Lu2O3 (space group Ia-3) | HSE06 | computed minimum direct band gap: 5.36 eV; vs measured: band gap = 5.5 eV
MoCoB (space group Pnma), (210) surface | r2SCAN (remark: on (210), with the saddle 0.19 eV below the gas) | ΔE‡_diss from H2O(g) (r²SCAN): 0.00 eV
In5Bi2Te(110) surface (space group I4/mcm) | RPBE (remark: on (110), C nearest to Bi, O to In) | dissociative chemisorption energy of CO2 with fragments on neighbouring sites at the RPBE level: 1.64 eV
ZrCoGe (space group Pnma) | r2SCAN | maximum local magnetic moment: 1.19 μ_B | volume magnetization μ0M: 0.00 T | magnitude of the spin polarization at the Fermi level: 0.00 % | FM stabilisation energy against the most favourable competing order: -11 meV per magnetic atom
Zr3PbC(010) surface (space group Cmcm) | r²SCAN+rVV10 | WF: 4.40 eV
ZnGaSnSb3 (space group Imm2) | r²SCAN+rVV10 | bulk modulus B0: 51 GPa
Au2Ga2Sb (space group P6_3/mmc) | r2SCAN | volume: 21.0 Å³/atom
Ti2TaC3(130) surface (space group Immm) | r2SCAN (remark: on (130), O next to Ta, H to C) | DFT-r2SCAN energy of side-by-side H2O dissociation products: -0.77 eV
La2Cu3In5 (space group Ibam) | r2SCAN | formation energy from the elements: -0.43 eV per atom
Hf5Sn2(11-20) surface (space group R-3m) | r2SCAN | γ_surf: 1.43 J m-2
Ag5Au4Zn2(31-2) surface (space group C2/m) | r2SCAN | WF: 4.67 eV
ScWN3 (space group R3c) | r2SCAN | computed energy band gap: 1.79 eV
MnFeGaO4 (space group Imma) | r²SCAN+U | volume: 10.9 Å³/atom
Pb2Ti3O8 (space group C2/m), Fe on Ti's site | the study of a defect (r²SCAN+rVV10, against HSE06's band edges) | energy of formation of the defect with the Fermi energy at the gap centre, in the growth limit that favours it: 0.12 eV | defect formation energy at mid-gap on the lowest-energy site under the most favorable growth conditions: -0.05 eV
CaGe3O4 (space group P-62c) | HSE06 | computed energy band gap: 3.07 eV
huntite-type YGa3(BO3)4 | r2SCAN | formation energy from the elements: -2.60 eV per atom
V2AlB6 (space group P6/mmm) | r2SCAN | bulk modulus B0: 249 GPa
RbFeMo2O8 (space group P-3m1) | r²SCAN+U | formation energy from the elements: -1.98 eV per atom
Fe2CoAl (space group Immm), (112) surface, sites: 1 | RPA, on RPBE's structures | adsorption energy ΔE_ads of H at the random-phase approximation (RPA) level: -0.55 eV
FeV2O6 (space group P-1) | r²SCAN+U | net magnetization: 0.00 Bohr magnetons per atom
Cu2HgSiTe4 (space group I-42m) | HSE06+D3 | net magnetization: 0.00 Bohr magnetons per atom
ScZrN2(110) surface (space group P4/mmm) | RPBE (remark: on (110), with the saddle 0.14 eV below the gas) | DFT-RPBE H2O dissociation barrier starting from the gas-phase molecule: 0.00 eV
GdSbBr6 (space group C2), (001) surface | r²SCAN+rVV10 | E_ads of CO (this calculation's functional): -0.088 eV | CO bond length after adsorption: 1.127 Å
Sc3ZrN4 (space group Pm-3m) | r²SCAN, for its lowest face | surface formation energy per unit area: 1.47 J m-2 | electron work function: 2.19 eV